Calculated properties

## a free-standing (110) film of 8 cation layers cut from monoclinic (P21/c) HfO2, bare
HSE06 on r²SCAN+rVV10 geometries results
remark: not checked against measurements; the k-mesh can miss a band edge
E_vac − E_CBM(bulk) averaged over both faces: 1.20 eV

## zinc-blende GeSi (space group F-43m), Cr on Si's site, ordered model, neutral, 2 unpaired electrons, 1e20 defects/cm³
r²SCAN + T-matrix and Boltzmann transport results
remark: this method missed its lab check; leaves out scattering by the defect's spin or reorientation; the real, disordered material conducts heat much less well
average phonon-defect relaxation rate 1/τ at 0.5 THz, mass mismatch only: 0.0011 ns⁻¹
average phonon-defect relaxation rate 1/τ at 1 THz, mass mismatch only: 0.019 ns⁻¹
average phonon-defect relaxation rate 1/τ at 1.5 THz, mass mismatch only: 0.11 ns⁻¹
average phonon-defect relaxation rate 1/τ at 2 THz, mass mismatch only: 0.53 ns⁻¹
average phonon-defect relaxation rate 1/τ at 3 THz, mass mismatch only: 6.4 ns⁻¹
average phonon-defect relaxation rate 1/τ at 4 THz, mass mismatch only: 4.2 ns⁻¹

## reaction Ru(CH2CHCH2)2* + O* → Ru(CH2CHCH2)* + CH2CHCH2O* on the Ru(0001) surface
RPBE//rev-vdW-DF2 results
remark: this method puts whole depositions too far uphill
ΔE_rxn (species adsorbed separately): 0.26 eV

## neutral S atom interacting with a neutral Rh atom in vacuum, most stable electronic state found, E = 0 for the dissociated atoms
scalar-relativistic r²SCAN results
remark: not checked against measurements
interatomic potential energy U(r) at r = 0.25 Å: 7773.9 eV
interatomic potential energy U(r) at r = 0.3 Å: 5141.6 eV
interatomic potential energy U(r) at r = 0.35 Å: 3578.9 eV
interatomic potential energy U(r) at r = 0.4 Å: 2506.9 eV
interatomic potential energy U(r) at r = 0.45 Å: 1790.1 eV
interatomic potential energy U(r) at r = 0.5 Å: 1312.8 eV

## CH3CH(CH2)CH3 detachment step on Al–Co-terminated CoAl(110) (Al(CH3CH(CH2)CH3)2(acac)* → Al(CH3CH(CH2)CH3)(acac)* + CH3CH(CH2)CH3*), acac: acetylacetonate
harmonic transition-state theory on rev-vdW-DF2 results
remark: this method missed its lab check on barriers; the program warned about an electronic state; an earlier saddle may be higher
log10(kf/s⁻¹) at 200 °C: 5.0
log10(kf/s⁻¹) at 300 °C: 6.3
log10(kf/s⁻¹) at 400 °C: 7.3
log10 of the reverse rate constant in s⁻¹ at 300 °C, per site at unit coverages: -1.3
log10 γ at 300 °C, γ = reaction probability per gas-surface collision: 0.0

## TiSi2(001) (Strukturbericht C54, clean surface), surface Ti atom (bonded to 7 Si, and to F of the adsorbate; 0.1 Å above the adsorbate-free surface's top heavy atom; one of 3 alike) beside reacted WF6 (split into F4W (on Si and Ti), F (on Si and Ti) and F (on Ti)), surface coverage 0.64 nm⁻²
PBEsol ΔSCF on r²SCAN+rVV10 geometries results
remark: its lab check passed, but had no case like this; the thin slab distorts; the surface is metastable, as it has a lower form; other products may be lower
titanium 2p3/2 core-electron binding energy shift (ΔCEBE) from the same level in the substrate: 0.92 eV

## methylated amorphous SiO2 (a model of SiOCH), with 2.8 Si-CH3 and 1.4 OH per nm², reaction O-H* + SiHCl3 → O-SiCl3* + H2, 1.45 nm² cell
optB88-vdW//r²SCAN+rVV10 results
remark: r2SCAN+rVV10 missed its lab check on barriers; one patch of a glass that a learned potential made; the slab may have a lower form
reaction barrier from the adsorbed state: 1.71 eV
ΔETS (vs. separated reactants): 1.06 eV

## amorphous In-Ga-Zn oxide (In:Ga:Zn = 5:1:3), O atom (bonded to 2 In and 2 Zn; 3.25 Å from the defect) at an O vacancy (charge 0; the missing O was bonded to 2 In, 1 Ga and 1 Zn; nearest metals Ga at 1.8 Å, In at 2.1 Å, In at 2.1 Å, Zn at 2.5 Å and Ga at 3.5 Å)
HSE06 on r²SCAN geometries results
remark: such values missed their lab check; a learned potential made the glass
¹⁷O QCC (C_Q): 2.04 MHz